monoclinic Sr2RhSbO6 (P2_1/c), O_i, in the growth that favours it most by r²SCAN with HSE06 band edges (remark: further charges may be stable) => formation energy (EF = Eg/2) 3.33 eV
triclinic ZnGa3ON3 (P1), N_O, site 1a at 0.16 0.83 0.45, in equilibrium with the phases into which the crystal would decompose by r²SCAN with HSE06 band edges (remark: further charges may be stable) => formation energy (EF = Eg/2) 1.20 eV